Simulation summary

Stillinger-Weber (force field) predicts that Hg3SSeTe (P3m1, trigonal) has a shear modulus (Hill average) of 16.77 GPa, a Young's modulus (Hill average) of 45.31 GPa, an elastic constant C11 of 72.07 GPa, an elastic constant C12 of 39.00 GPa, an elastic constant C13 of 38.13 GPa and an elastic constant C33 of 82.42 GPa.
DFT (PBEsol) predicts that Sc2GaN3 (I4/mmm, tetragonal) has a shear modulus (Hill average) of 144.5 GPa, a Young's modulus (Hill average) of 352.7 GPa, an elastic constant C11 of 418.0 GPa, an elastic constant C12 of 69.47 GPa and an elastic constant C13 of 137.3 GPa.
PET-OMat-S (machine-learned potential) gives MoTi3Nb2N6 (P4/mmm, tetragonal) a shear modulus (Hill average) of 71.10 GPa, a Young's modulus (Hill average) of 196.5 GPa, an elastic constant C11 of 424.0 GPa, an elastic constant C12 of 274.4 GPa, an elastic constant C13 of 139.9 GPa and an elastic constant C33 of 533.4 GPa.
PET-MAD-S 1.6 (machine-learned potential) gives Nb2HfN3 (C2/m, monoclinic) a shear modulus (Hill average) of 117.6 GPa, a Young's modulus (Hill average) of 304.7 GPa, a Poisson's ratio (Hill average) of 0.295, a longitudinal speed of sound in a polycrystal of 6.315 km/s, a transverse speed of sound in a polycrystal of 3.402 km/s and an elastic Debye temperature of 507.4 K.
PET-OMat-S (machine-learned potential) gives Fe3Zn (Pm-3m, cubic) a shear modulus (Hill average) of 48.38 GPa, a Young's modulus (Hill average) of 129.1 GPa, an elastic constant C11 of 148.0 GPa, an elastic constant C12 of 120.5 GPa, an elastic constant C44 of 104.3 GPa and a Poisson's ratio (Hill average) of 0.334.
PET-OMAD-S (machine-learned potential) predicts that Ca2AlSb (Amm2) has a shear modulus (Hill average) of 23.12 GPa, a Young's modulus (Hill average) of 58.05 GPa, a Poisson's ratio (Hill average) of 0.256, a longitudinal speed of sound in a polycrystal of 4.528 km/s, a transverse speed of sound in a polycrystal of 2.595 km/s and an elastic Debye temperature of 283.7 K.
MACE-MPA-0 (machine-learned potential) gives Si2N2O (disilicon dinitride oxide) (Imm2, orthorhombic) a shear modulus (Hill average) of 89.05 GPa, a Young's modulus (Hill average) of 229.5 GPa, a Poisson's ratio (Hill average) of 0.288, a longitudinal speed of sound in a polycrystal of 10.60 km/s, a transverse speed of sound in a polycrystal of 5.777 km/s and an elastic Debye temperature of 827.3 K. Experiment gives Si2N2O (Cmc21) a shear modulus of 100 GPa (ceramic, 99.6% dense), a Young's modulus of 220 GPa (ceramic, hot-pressed) and a Poisson's ratio of 0.2 (ceramic, hot-pressed).
PET-OMAD-S+D3(BJ) (machine-learned potential) gives Ga8SeS7 (P3m1) a shear modulus (Hill average) of 26.29 GPa, a Young's modulus (Hill average) of 65.40 GPa, an elastic constant C11 of 120.3 GPa, an elastic constant C12 of 29.88 GPa, an elastic constant C13 of 12.30 GPa and an elastic constant C33 of 60.46 GPa.
DFT (PBE) predicts that wurtzite CdTe (P63mc) has a shear modulus (Hill average) of 13.81 GPa, a Young's modulus (Hill average) of 36.84 GPa, an elastic constant C11 of 56.75 GPa, an elastic constant C12 of 29.88 GPa and an elastic constant C13 of 23.70 GPa. Measurements on CdTe (F-43m) find a shear modulus of 13.9 GPa (polycrystal). Measurements on CdTe (zincblende, F-43m) find a Young's modulus of 37 GPa.
DFT (PBE) gives wurtzite SiGe (P63mc) a shear modulus (Hill average) of 55.76 GPa, a Young's modulus (Hill average) of 133.6 GPa, an energy relative to the Pm structure of 4.82 meV/atom, a Poisson's ratio (Hill average) of 0.198 and a Vickers hardness (empirical estimate) of 8.420 GPa.
DFT-LDA gives Ga3PAsSb (P3m1, trigonal) (on the lattice of In3PAsSb) (remark: doubtful) a shear modulus (Hill average) of 24.98 GPa, a Young's modulus (Hill average) of 53.32 GPa, an elastic constant C11 of 53.12 GPa, an elastic constant C12 of 10.23 GPa, an elastic constant C13 of -1.46 GPa and an elastic constant C33 of 64.04 GPa.
CHGNet 0.3.0 (machine-learned potential) predicts that TiBiFe2O6 (R3, rhombohedral) has a shear modulus (Hill average) of 34.28 GPa, a Young's modulus (Hill average) of 93.22 GPa, an elastic constant C11 of 187.1 GPa, an elastic constant C12 of 108.4 GPa, an elastic constant C13 of 78.33 GPa and an elastic constant C33 of 126.3 GPa.
r2SCAN meta-GGA gives NaCrO2 (sodium chromium oxide) (C2/m, monoclinic) a shear modulus (Hill average) of 91.50 GPa, a Young's modulus (Hill average) of 224.6 GPa, a largest spin moment on one atom of 2.418 μB, a Poisson's ratio (Hill average) of 0.227, a longitudinal speed of sound in a polycrystal of 7.682 km/s and a transverse speed of sound in a polycrystal of 4.565 km/s.
PET-MAD-S 1.6 (machine-learned potential) predicts that ordered Sn0.5Si0.5C (I-42d, tetragonal) has a shear modulus (Hill average) of 132.1 GPa, a Young's modulus (Hill average) of 317.4 GPa, an elastic constant C11 of 298.0 GPa, an elastic constant C12 of 114.0 GPa, an elastic constant C13 of 122.1 GPa and an elastic constant C33 of 280.3 GPa.
MACE-MPA-0+D3(BJ) (machine-learned potential) gives Al4Te2SeS (P3m1) a shear modulus (Hill average) of 16.91 GPa, a Young's modulus (Hill average) of 42.90 GPa, an elastic constant C11 of 69.94 GPa, an elastic constant C12 of 25.49 GPa, an elastic constant C13 of 16.74 GPa and an elastic constant C33 of 36.82 GPa.
EAM (force field) gives CoPt2Fe (R-3m) a shear modulus (Hill average) of 58.01 GPa, a Young's modulus (Hill average) of 159.8 GPa, an elastic constant C11 of 329.2 GPa, an elastic constant C12 of 182.6 GPa, an elastic constant C13 of 152.4 GPa and an elastic constant C33 of 323.9 GPa.
MACE-MPA-0 (machine-learned potential) gives MgTaReZn (F-43m, cubic) a shear modulus (Hill average) of 48.15 GPa, a Young's modulus (Hill average) of 131.5 GPa, an elastic constant C11 of 189.2 GPa, an elastic constant C12 of 148.9 GPa, an elastic constant C44 of 85.02 GPa and a Poisson's ratio (Hill average) of 0.365.
PET-OMAD-S+D3(BJ) (machine-learned potential) predicts that Bi6Te5Se (P3m1, trigonal) has a shear modulus (Hill average) of 18.43 GPa, a Young's modulus (Hill average) of 48.57 GPa, an elastic constant C11 of 66.72 GPa, an elastic constant C12 of 24.33 GPa, an elastic constant C13 of 39.66 GPa and an elastic constant C33 of 59.09 GPa.
PET-MAD-S 1.6 (machine-learned potential) gives ordered Sc0.125Ga0.25Al0.625N (P-42m, tetragonal) a shear modulus (Hill average) of 106.5 GPa, a Young's modulus (Hill average) of 269.2 GPa, an elastic constant C11 of 272.5 GPa, an elastic constant C12 of 147.7 GPa, an elastic constant C13 of 147.8 GPa and an elastic constant C33 of 275.8 GPa.
MACE-MPA-0 (machine-learned potential) gives Ba3HfSn2O9 (P4/mmm, tetragonal) a shear modulus (Hill average) of 86.95 GPa, a Young's modulus (Hill average) of 216.4 GPa, a Poisson's ratio (Hill average) of 0.244, a longitudinal speed of sound in a polycrystal of 5.930 km/s, a transverse speed of sound in a polycrystal of 3.449 km/s and an elastic Debye temperature of 464.9 K.
AM05 predicts that ordered In0.5Ga0.25Al0.25As (P-42m, tetragonal) has a shear modulus (Hill average) of 33.39 GPa, a Young's modulus (Hill average) of 84.64 GPa, an elastic constant C11 of 91.17 GPa, an elastic constant C12 of 45.13 GPa and an elastic constant C13 of 45.47 GPa.
MACE-MPA-0 (machine-learned potential) gives NaAgNb2O6 (R3, rhombohedral) a shear modulus (Hill average) of 33.47 GPa, a Young's modulus (Hill average) of 90.76 GPa, an elastic constant C11 of 180.2 GPa, an elastic constant C12 of 84.77 GPa, an elastic constant C13 of 66.14 GPa and an elastic constant C33 of 156.2 GPa.
MACE-MPA-0 (machine-learned potential) predicts that Pb2SnTiO6 (P4mm) has a shear modulus (Hill average) of 31.40 GPa, a Young's modulus (Hill average) of 82.77 GPa, an elastic constant C11 of 166.4 GPa, an elastic constant C12 of 84.49 GPa, an elastic constant C13 of 50.44 GPa and an elastic constant C33 of 69.68 GPa.
SevenNet-l3i5 (machine-learned potential) predicts that IrCo2 (P-3m1, trigonal) has a shear modulus (Hill average) of 111.8 GPa, a Young's modulus (Hill average) of 294.6 GPa, an elastic constant C11 of 479.7 GPa, an elastic constant C12 of 280.2 GPa, an elastic constant C13 of 149.3 GPa and an elastic constant C33 of 369.1 GPa.